Computed values

compound, symmetry, system, functional, remark, result
orthorhombic CoNbGe, Pnma, -, N12, -, DOS near E_F (about ±0.4 eV) 0.639 states/eV per atom
orthorhombic CoGe2 (cobalt digermanide), Cmce, [100] axis strained uniaxially by -1%, DFT-r2SCAN, -, DOS near E_F (about ±0.4 eV) 0.392 states/eV per atom; E_strain 0.951 meV per atom; uniaxial stress (tension positive) -2.097 GPa
orthorhombic Y4BSeS2, Cmmm, -, DFT-PBEsol, -, DOS near E_F (about ±0.4 eV) 0.300 states/eV per atom
WRh, Pmma, -, DFT-HSE06, -, DOS near E_F (about ±0.4 eV) 0.417 states/eV per atom; Hill-averaged shear modulus G_H 173.1 GPa; Hill-averaged Young's modulus 442.2 GPa; Poisson's ratio (Voigt–Reuss–Hill average) 0.277; v_L (polycrystal) 5.838 km s⁻¹; isotropic aggregate V_S 3.241 km s⁻¹
trigonal Sn6CuAu3Ni2, P-31m, +0.5% isotropic strain within the (0001) plane, DFT-r2SCAN, "doubtful: the average over energy may be far from the value at the Fermi level itself, and can even change the other way", DOS near E_F (about ±0.4 eV) 0.389 states/eV per atom
MnRu5Sn6, C2/m, -, DFT-r2SCAN, -, DOS near E_F (about ±0.4 eV) 0.620 states/eV per atom; degree of spin polarisation around E_F -21.10 %; Hill-averaged shear modulus G_H 65.85 GPa; Hill-averaged Young's modulus 170.8 GPa; largest local spin magnetic moment μ_spin 3.772 μB; Poisson's ratio (Voigt–Reuss–Hill average) 0.297
hexagonal BiIn2Ni3, P6/mmm, P6/mmm atomic arrangement with 33% mixed pairs, DFT (LDA), doubtful: a label or description may not fit the structure that was computed, DOS near E_F (about ±0.4 eV) 0.507 states/eV per atom
Ni2Pd2Au3In2, P1, Cm order, DFT-PBEsol, -, DOS near E_F (about ±0.4 eV) 0.561 states/eV per atom
triclinic GaBiAg2Se4, P-1, C2/m ordered phase, DFT-PBEsol, -, DOS near E_F (about ±0.4 eV) 0.264 states/eV per atom
orthorhombic GaCd3Zr2, Fmmm, -, TASK, -, DOS near E_F (about ±0.4 eV) 0.474 states/eV per atom
tetragonal TlMoOF2, P4/mmm, Pmmm ordered phase, BLYP, -, DOS near E_F (about ±0.4 eV) 0.560 states/eV per atom
rhombohedral Co9WVTi, R3m, -2.4% isotropic strain within the (11-20) plane, DFT-PBEsol, -, DOS near E_F (about ±0.4 eV) 1.072 states/eV per atom; E_strain 21.71 meV per atom; mean in-plane stress σ_∥ (positive = tensile) -13.61 GPa
Y6P3As2Bi, C2/m, -, DFT-r2SCAN, -, DOS near E_F (about ±0.4 eV) 0.106 states/eV per atom
monoclinic CrMoSb4, Cm, "(001)-plane biaxial strain: +2.4%, cell clamped out of plane", DFT-PBEsol, -, DOS near E_F (about ±0.4 eV) 0.547 states/eV per atom; largest local spin magnetic moment μ_spin 2.179 μB; E_strain 14.86 meV per atom; mean in-plane stress σ_∥ (positive = tensile) 4.537 GPa
Zr2Re2STe7, P3m1, -, DFT-HSE06, -, DOS near E_F (about ±0.4 eV) 0.385 states/eV per atom
Pd3AuIn5Sn3, Cm, -, DFT-HSE06, -, DOS near E_F (about ±0.4 eV) 0.301 states/eV per atom